Simulation summary

[r²SCAN] tetragonal Al4 Co5 Nb1 in P4/mmm, no. 123: net magnetic moment μ = 0.00 Bohr magnetons per atom
[r2SCAN+U] monoclinic F6 Na1 Ti1 V1 in C2/c, no. 15: net magnetic moment μ = 0.22 Bohr magnetons per atom
[r²SCAN] cubic Bi1 Fe6 Y12 in Im-3, no. 204: net magnetic moment μ = 0.46 Bohr magnetons per atom
[r2SCAN+U] tetragonal Ag1 Cu2 F8 Sr1 in I-4, no. 82: net magnetic moment μ = 0.08 Bohr magnetons per atom
[r²SCAN] tetragonal Co2 La1 Si2 Y1 in P4mm, no. 99: net magnetic moment μ = 0.00 Bohr magnetons per atom
[r²SCAN] tetragonal Ge2 Ni9 Si1 in P4/mmm, no. 123: net magnetic moment μ = 0.03 Bohr magnetons per atom
[r²SCAN] CaY2Mg5 in I4/mmm: net magnetic moment μ = 0.00 Bohr magnetons per atom
[r²SCAN] tetragonal Cr5 V4 in I4/mmm, no. 139: net magnetic moment μ = 0.00 Bohr magnetons per atom
[r²SCAN] tetragonal Cr4 Ru1 in I4/m, no. 87: net magnetic moment μ = 0.00 Bohr magnetons per atom
[r2SCAN+rVV10] orthorhombic Cr1 P1 Se3 in Pnma, no. 62: net magnetic moment μ = 0.60 Bohr magnetons per atom
[r2SCAN+rVV10] triclinic Ga2 Ni1 Te4 in P1, no. 1: net magnetic moment μ = 0.00 Bohr magnetons per atom
[r²SCAN] tetragonal Cr1 In5 Y1 in P4/mmm, no. 123: net magnetic moment μ = 0.50 Bohr magnetons per atom
[r2SCAN+U+rVV10] trigonal Cl6 Pu1 Rb1 V1 in P-31c, no. 163: net magnetic moment μ = 0.00 Bohr magnetons per atom
[r²SCAN] tetragonal Mn2 N6 Y3 in I4/mmm, no. 139: net magnetic moment μ = 0.00 Bohr magnetons per atom
[r²SCAN] ScZr2Au in P4mm: net magnetic moment μ = 0.20 Bohr magnetons per atom
[r²SCAN] monoclinic Cs1 F6 K2 Pd1 in P21/c, no. 14: net magnetic moment μ = 0.10 Bohr magnetons per atom